DFT results

[r2SCAN on HSE06 geometries] α-Al2O3 in R-3c, Nb on Al's site, charge +1, spin 1/2, about C1 symmetry, nucleus: Al with 6 O at 1.85 to 1.98 Å, 3.59 Å from the atom with the most spin (remark: the isotropic part lacks core polarization): a_iso(²⁷Al) = 14.0 MHz, ²⁷Al anisotropic hyperfine constant b (A∥ = a + 2b) = 1.06 MHz
[DFT-HSE06] 2H-AlN, missing Al atom complexed with substitutional Y on the Al site (V_Al–Y_Al), charge 0, spin 3/2, about Cs symmetry, nucleus: Al with 4 N at 1.87 to 1.89 Å, 1.87 Å from the atom with the most spin, mean of 2 alike (remark: the isotropic part lacks core polarization): a_iso(²⁷Al) = -9.43 MHz, ²⁷Al anisotropic hyperfine constant b (A∥ = a + 2b) = 0.38 MHz